silicon (100)-(2×1) with a single hydrogen on each dimer atom, etch step (*Si)2(*SiH)SiH + HF(g) → (*Si)2SiHF + *SiH2 (HF breaking the Si-Si dimer bond), 1.18 nm² cell
functional: rev-vdW-DF2//r²SCAN+rVV10
remark: not checked against measurements
initial-state adsorption energy E_ads (negative values indicate binding): -0.19 eV
reaction energy referenced to the separated reactants: -1.15 eV

OH-terminated SiO₂(101) (α-cristobalite, single silanols, 4.9 OH nm⁻²), etch step (*O)3Si(CF3) + HCl(g) → (*O)2SiCl(CF3) + *OH (HCl breaking the Si-O back bond), 1.63 nm² cell
functional: HSE06-D3(BJ)//r²SCAN+rVV10
remark: not checked against measurements
binding energy of the reactant to the surface (negative if bound): -0.40 eV
ΔE_rxn from isolated reactants to product: 0.29 eV
relative energy of the product at the best site found (separated reactants as zero): 0.12 eV

Si(001)-(2×1):H surface, apart from the reacting sites, reaction SiH2Cl2(g) → SiH2Cl* + Cl* (dissociative adsorption) at neighbouring atoms of two dimers in one row (bare Ge and bare Ge), 2.36 nm² cell
functional: HSE06-D3(BJ)//r²SCAN+rVV10
remark: not checked against measurements
binding energy before reaction (negative if bound): -0.59 eV
energy of reaction, from isolated reactants to product: -2.00 eV

β-phase Si₃N₄(0001) at coverages of 6.0 NH₂ nm⁻² and 6.0 NH nm⁻², reaction N-H* + SiMe3(NHSiMe3) → N-SiMe2(NHSiMe3)* + CH4 (first ligand exchange), 1.50 nm² cell
functional: HSE06-D3(BJ)//r²SCAN+rVV10 with a CCSD(T) cluster correction
remark: not checked against measurements
initial-state adsorption energy ΔE_ads (negative if energetically favourable): -0.68 eV
overall reaction energy ΔE (isolated reactants → isolated products): -1.47 eV
ΔE (separated reactants → adsorbed products, before desorption): -1.66 eV
ΔE_des (gaseous product): 0.19 eV